DFT results

r2SCAN+rVV10 predicts that LiDyO₂ [Pnma, No. 62] (remark: 4f moments left out) has a net magnetization of 0.00 μB per atom.